First-principles data

r2SCAN meta-GGA run on Co5Ni3 intermetallic (#65), (110) surface finished: surface energy = 2.6 J/m2
r2SCAN+rVV10 run on MgHgSi2P4(101) slab (#82) finished: surface energy = 1.0 J/m2
r2SCAN+rVV10 run on KMnCl3 (Pnma), (102) surface finished: surface energy = 0.3 J/m2
r2SCAN meta-GGA run on LiZn3Ga intermetallic (#11), (10-1) surface finished: surface energy = 0.6 J/m2